Simulation summary

ferroelectric orthorhombic HfO<sub>2</sub>, V<sub>O</sub>–Y<sub>Hf</sub> complex, charge 0, spin 1/2, on the O site with 3 Hf at a mean 2.10 Å, about C1 symmetry, nucleus: O with 3 Hf at 2.02 to 2.21 Å, 4.02 Å from the atom with the most spin | DD-PBE0 on HSE06 geometries (remark: the electron may be partly the host's own) | isotropic part of the ¹⁷O hyperfine tensor: -8.63 MHz | anisotropic ¹⁷O hyperfine coupling constant b (A∥ = a + 2b): -2.17 MHz | C<sub>Q</sub>(¹⁷O): 1.74 MHz | local spin population from Voronoi analysis: 0.039 electrons
α-Al2O3 in R-3c, Ga on Al's site next to Ga on Al's site, charge +1, spin 1/2, about C1 symmetry, nucleus: O with 2 Al at 1.86 to 1.91 Å and 1 Ga at 2.15 Å, with the most spin | DD-PBE0 on HSE06 geometries | isotropic part of the ¹⁷O hyperfine tensor: -55.1 MHz | anisotropic ¹⁷O hyperfine coupling constant b (A∥ = a + 2b): -110 MHz | C<sub>Q</sub>(¹⁷O): -12.3 MHz | local spin population from Voronoi analysis: 0.704 electrons